Simulation summary

aqueous cleavage of the Si-B bond of SiH2(OH)-BH3⁻ (a cluster model of boron-doped silicon) by HF, reactants plus 3 explicit H2O, etchant conc. 1 M, direct non-adduct route
functional: r2SCAN-D4/SMD//B3LYP-D4
remark: this method missed its lab check
ΔG‡ at 25 °C (maximum rise in G from the reactants or any prior minimum): 64.7 kJ/mol
per-bond log10 TST rate (rate in s⁻¹) for 1 M etchant at T = 25 °C: 1.5

bare W(110), tetrakis(dimethylamido)hafnium adsorbed on a full inhibitor layer of 1,2-ethanedithiol (bound by ethanedithiol → C2H4* + 2 S* + H2; 2.0 per nm²), less one molecule per cell,, 1.48 nm² cell
functional: transition-state theory on rev-vdW-DF2//r2SCAN+rVV10
remark: not checked against measurements; with estimated vibrations
Arrhenius activation energy Ea,des for desorption of the intact molecule, T = 250 °C: 1.30 eV
log10 k_des (k_des in s⁻¹) for desorption of the intact molecule at 150 °C: 8.2
log10 k_des (k_des in s⁻¹) for desorption of the intact molecule at 250 °C: 11.2

surface-fluorinated monoclinic HfO2(-111) (F coverage: 18.3 atoms/nm²), ligand transfer F* + BCl3 → Cl* + BFCl2, which hands Cl to a top Hf atom (originally bonded to 5 F and 3 O; already with 2 Cl in place of as many F; already 2.8 Å from its original site), 1.31 nm^2 surface supercell
functional: HSE06-D3(BJ)//r2SCAN+rVV10
remark: r2SCAN+rVV10 missed its lab check on barriers; a higher saddle may lie on the way; other bonds change too; the saddle covers only part of the step; the starting surface has a lower form; the surface is metastable, as it has a lower form
barrier for the reverse step, starting from the adsorbed products: 0.79 eV

otherwise hydrogen-covered 4H-SiC(000-1), reaction SiHCl(g) → SiHCl* (addition to dangling bonds; one Si atom bonds to the bare site) at a bare C atom, co-adsorbed H on an adjacent C, slab supercell with 0.98 nm² surface area per side
functional: RPBE//r2SCAN+rVV10
remark: not checked against measurements
energy of the product relative to the separated reactants: -2.20 eV

clean Ru(0001), Mo atom (bonded to 5 Cl, and to 3 Ru of the surface) of intact adsorbed MoCl5, adsorbed at an areal density of 0.99/nm²
functional: PBEsol ΔSCF on r2SCAN+rVV10 geometries
remark: not checked against measurements; about the mean of a spin-split line; less sure for a transition metal in a compound
vacuum-referenced Mo 3d5/2 binding-energy shift from Mo bonded to 6 C in gas-phase molybdenum hexacarbonyl (using the adsorbate-free surface's work function): -1.29 eV

amorphous InGaZnO_x (In/Ga/Zn molar ratio 1/1/2), In atom (bonded to 5 O; 2.96 Å from the defect) at interstitial H (charge -1; as a hydroxyl; nearest metals Ga at 2.4 Å, In at 2.7 Å, In at 2.8 Å, Zn at 3.0 Å and In at 3.0 Å)
functional: HSE06 on r2SCAN geometries
remark: such values missed their lab check, which had only other elements; a learned potential made the glass; it may ionize in a larger cell; metals trap two of the electrons, and in HSE06 such forms are almost never as stable as charge +1; includes a lasting rearrangement of the glass
¹¹⁵In C_Q: -234 MHz

beta-Si3N4, N-site vacancy adjacent to Hf replacing Si, charge +1, on the N site with 3 Si at 1.73 Å, atom: Si with 3 N at 1.71 to 1.78 Å, 1.8 Å from the defect
functional: PBEsol ΔSCF on r2SCAN geometries
remark: such values missed their lab check; the frozen core may make Si's shifts 10 to 20% too large
change in silicon 2p binding energy from its perfect-crystal value: 0.36 eV

Si(NHSiH3)3-NH2 in water, pre-attack state, target bond denoted by the dash
functional: B3LYP-D4/C-PCM
distance between the central Si and the leaving N: 1.716 angstrom

L12 ScPd3
functional: RPBE
remark: not checked against measurements
squared Drude plasma energy: 21.4 eV²

product complex for the gas-phase ligand-exchange reaction Si(CH3)4 + AlH3 → SiH(CH3)3 + AlH2(CH3), in the singlet electronic state
functional: ωB97M-V//ωB97X-D3(BJ)
remark: not checked against measurements
relative enthalpy ΔH at 298 K (isolated reactants taken as zero): -33.3 kJ/mol

bare Rh(111), Mo atom (in ClMoO2; bonded to 2 O and Cl, and to Rh of the surface) of the adsorbed product of the step MoO2Cl2 → MoO2Cl* + Cl*, coverage 1.01 per nm²
functional: PBEsol ΔSCF on r2SCAN+rVV10 geometries
remark: not checked against measurements; the product may have lower forms; less sure for a transition metal in a compound
Mo 3d5/2 core-level shift relative to Mo bonded to 2 O and 2 Cl in gas-phase MoO2Cl2 after adding the work function of the adsorbate-free surface: -4.47 eV

O-covered TiN(111) (1 ML O in the sites the next N layer would occupy), 1/3 of the O carrying H, reaction O-H* + MoF6 → O-MoF5* + HF, simulation cell cross-section 0.93 nm²
functional: r2SCAN+rVV10
remark: this method missed its lab check on barriers; includes a rearrangement of the surface
energy barrier with respect to the adsorbed state: 1.15 eV

N_O in amorphous In-Ga-Zn-O (In:Ga:Zn = 1:1:4), O site with bond lengths of 1.84, 1.88 Å (O–Ga) and 2.02, 2.25 Å (O–Zn) before defect formation, εF at the CBM, μ = ½E(N2) and ½E(O2)
functional: HISS
remark: a learned potential made the glass; not checked against measurements, and a related check on crystals missed; a single hole may be bound too weakly; one site in one model
formation energy in charge state 0: 4.66 eV

aqueous cleavage of the Si-O bond of SiH2(OSiH3)-OSiH3 (a cluster model of hydrogen silsesquioxane) by water (helped by H3PO4), 3 additional explicit water molecules, 1 M etchant, direct pathway without an adduct, not the lowest path found
functional: ωB97M-V/C-PCM//B3LYP-D4
remark: this method missed its lab check
ΔG‡ at 25 °C (maximum rise in G from the reactants or any prior minimum): 95.7 kJ/mol

amorphous InGaZnO_x (In/Ga/Zn molar ratio 2/1/1), In atom (bonded to 6 O; 3.62 Å from the defect) at interstitial H (charge -1; as H on metal; nearest metals In at 1.8 Å, In at 2.3 Å, Zn at 2.4 Å, Zn at 3.0 Å and Zn at 3.1 Å)
functional: r2SCAN
remark: not checked against measurements; a learned potential made the glass; usually not the lowest form at this charge; without the cell's charged background, about 0.2 eV higher per unit of positive charge; with the core hole its sign may differ
initial-state ΔBE(In 1s) vs. the In mean in the defect-free film: -0.42 eV
initial-state indium 1s core-electron binding energy minus that of the same atom without the defect: 0.00 eV

2H-MoS2 (P63/mmc) with 12.5% of the Mo atoms replaced by Ta (2.3×10²¹ cm⁻³), bulk layered host at its undoped r2SCAN+rVV10 lattice constants, regularly spaced neutral dopants, without spin-orbit effects
functional: r2SCAN on r2SCAN+rVV10 geometries
remark: the same calculation in HSE06 missed its lab check
optical effective mass along c of the undoped host in the rigid-band approximation at the same hole concentration: 1.17 m_0
optical mass for E ⊥ c in the rigid-band model of the undoped crystal at matched hole density: 0.885 m_0

amorphous In-Ga-Zn oxide (In:Ga:Zn = 2:2:1), O atom (bonded to 2 In and 1 Ga at 1.79 to 2.27 Å), defect-free, quenched sample 4
functional: r2SCAN
remark: such values missed their lab check; a learned potential made the glass; the sign means little, as η is near 1
oxygen-17 quadrupolar coupling C_Q: -4.42 MHz
EFG asymmetry parameter η: 1

Si-Si bond cleavage in Si(SiH3)2(OH)-SiH3 (a cluster model of silicon) by NH2O⁻ in aqueous solution, explicit solvation by 3 further H2O, 1 mol dm⁻³ etchant, by an associative mechanism
functional: PBE0-D3(BJ)/SMD//B3LYP-D4
remark: this method missed its lab check; the change with temperature is unreliable
per-bond log10 TST rate (rate in s⁻¹) for 1 M etchant at T = 80 °C: 5.1

gaseous GaH2Br, name: bromodihydridogallium
functional: ωB97M-V//ωB97X-D3(BJ)
Br 4p component of the MO emptied upon vertical ionization: 82 %
H 1s component of the MO emptied upon vertical ionization: 16 %
root-mean-square (RMS) radius of the orbital from which the electron is removed in vertical ionization: 1.7 angstrom

the reaction SiH2CH2CHCH2* → SiHCH2CHCH2* + H* on Ni-terminated δ-Ni2Si(100) (axes b < a < c)
functional: rev-vdW-DF2
remark: not checked against measurements
energy change of the surface reaction, each species adsorbed on its own: 0.41 eV

amorphous Al2O3 with 7.2×10¹⁴ OH/cm², dicarbonyl(methylcyclopentadienyl)(nitrosyl)molybdenum adsorbed on a full inhibitor layer of (dimethylamino)trimethylsilane (bound by SiMe3(NMe2) + H* → SiC3H9* + C2H7N; 2.7 per nm²), simulation cell cross-section 1.11 nm²
functional: transition-state theory on HSE06-D3(BJ)//r2SCAN+rVV10
remark: not checked against measurements; one patch of a glass that a learned potential made; the slab has a lower form; with estimated vibrations
Arrhenius activation energy Ea,des for desorption of the intact molecule, T = 250 °C: 0.69 eV
log10 k_des (k_des in s⁻¹) for desorption of the intact molecule at 150 °C: 9.6
log10 k_des (k_des in s⁻¹) for desorption of the intact molecule at 250 °C: 11.2
log10 k_des (k_des in s⁻¹) for desorption of the intact molecule at 350 °C: 12.3

reaction IrCp(CO)2(g) + 5 O2(g) → Ir(s) + 5 CO2(g) + 2 CO(g) + 5/2 H2(g)
functional: RPBE//rev-vdW-DF2
remark: this method missed its lab check, putting depositions too far uphill
reaction energy without zero-point or thermal corrections: -18.77 eV
reaction free energy at 200 °C with each gas at 1 bar: -21.13 eV
reaction free energy at 300 °C with each gas at 1 bar: -21.54 eV
reaction free energy at 400 °C with each gas at 1 bar: -21.95 eV

N_O in amorphous In-Ga-Zn-O (In:Ga:Zn = 5:1:3), Fermi level at the conduction band edge, reference states ½N2 and ½O2, oxygen site with original nearest neighbors Zn (1.99 Å) and In (2.05, 2.09 Å)
functional: r2SCAN
remark: a learned potential made the glass; not checked against measurements, and a related check on crystals missed; a single hole may be bound too weakly; one site in one model
formation energy in charge state 0: 4.46 eV

IrAl (Pm-3m, cubic), freestanding (110) thin film (t = 2.33 nm), 11 atomic layers thick, [1-10] transport direction, T = 300 K
functional: PBEsol on rescaled r2SCAN geometries
remark: not checked against measurements
ballistic Landauer conductance per unit width at μ − EF = -0.2 eV: 9.00 G₀/nm
ballistic Landauer conductance per unit width at μ − EF = -0.1 eV: 8.23 G₀/nm
ballistic Landauer conductance per unit width at μ − EF = +0.1 eV: 8.00 G₀/nm
ballistic Landauer conductance per unit width at μ − EF = +0.2 eV: 9.20 G₀/nm